Formula & Symmetry & System & Functional & Remark & Result \\
\hline
TaNbW2C3 & R3m & - & BLYP & - & density of states within about 0.2 eV of the Fermi level 0.441 states/eV per atom \\
Ba4Pt2AuZn & P-6m2 & ε_biax = +2.4% in the (11-20) plane & DFT (LDA) & - & density of states within about 0.2 eV of the Fermi level 0.749 states/eV per atom \\
RuAl2B2 & P4/mbm & - & DFT-PBEsol & - & density of states within about 0.2 eV of the Fermi level 0.240 states/eV per atom; shear modulus (Hill average) 120.8 GPa; Young's modulus (Hill average) 306.2 GPa; elastic constant C11 503.3 GPa; elastic constant C12 106.7 GPa; elastic constant C13 97.63 GPa \\
tantalum(IV) sulfide (TaS2) & R-3m & - & rMGGAC & - & density of states within about 0.2 eV of the Fermi level 0.496 states/eV per atom \\
MnNi7 & Cmmm & - & WC & - & density of states within about 0.2 eV of the Fermi level 1.434 states/eV per atom; spin polarisation near the Fermi level -36.82 %; largest spin moment on one atom 2.908 μB \\
Pd3S & Cmcm & -1.5% uniaxial strain along [100] & DFT (r2SCAN) & - & density of states within about 0.2 eV of the Fermi level 0.335 states/eV per atom; energy relative to the unstrained cell 1.521 meV/atom; uniaxial stress, positive in tension -2.212 GPa \\
NbTiMoS6 & P3m1 & -1% biaxial strain in the (0001) plane & vdW-DF-C09 & doubtful: the average over energy may be far from the value at the Fermi level itself, and can even change the other way & density of states within about 0.2 eV of the Fermi level 0.435 states/eV per atom \\
ordered Mg0.5Zn0.5HfPt2 & R-3m & - & r2SCAN+SOC & - & density of states within about 0.2 eV of the Fermi level 0.461 states/eV per atom \\
Sc3CoAg2 & P4/mmm & ε_biax = +2.25% in the (001) plane & DFT (LDA) & - & density of states within about 0.2 eV of the Fermi level 0.909 states/eV per atom; largest spin moment on one atom 0.000 μB \\
Ni2CuSn & Fm-3m & - & HSE03 & - & density of states within about 0.2 eV of the Fermi level 0.392 states/eV per atom; mean Fermi velocity 8.577 10⁵ m/s \\
HfZrTiSe6 & Cm & - & DFT (LDA) & - & density of states within about 0.2 eV of the Fermi level 0.139 states/eV per atom \\
CoAu2In2 & P3m1 & - & WC & - & density of states within about 0.2 eV of the Fermi level 0.749 states/eV per atom; spin polarisation near the Fermi level -42.97 %; largest spin moment on one atom 0.966 μB \\